Calculated properties

LDA gives a slab model of the (110) surface of MnGa (about 9 Å thick ({100} on the underlying cubic axes), with Sn for the outermost Ga) a work function of 4.38 eV.
r2SCAN predicts that the (0001) face of TaSi in #194 (9.8 Å film) has a work function of 4.56 eV.
r2SCAN gives the (0001) face of D019 WCo₃ (8.2 Å film) (remark: doubtful) a work function of 4.99 eV.
PBE gives the (010) face of HfPdSi in #62 (3.9 Å film) a work function of 4.39 eV.
rev-vdW-DF2 predicts that a sheet of Hf2SSe2Te in Pm (2 layers) (remark: doubtful) has a work function of 5.00 eV.
PBEsol predicts that the (112̄0) face of BaAu₂ in #191 (12.0 Å film) has a work function of 3.33 eV.
rev-vdW-DF2 gives the (111) face of NiSi₂ in #225 (12.4 Å film) a work function of 4.81 eV. Experimentally, NiSi2 (Fm-3m) has a work function of 5.03 eV.
PBEsol predicts that the (110) surface of PtPdSi in F-43m (4.1 Å film) has a work function of 5.22 eV.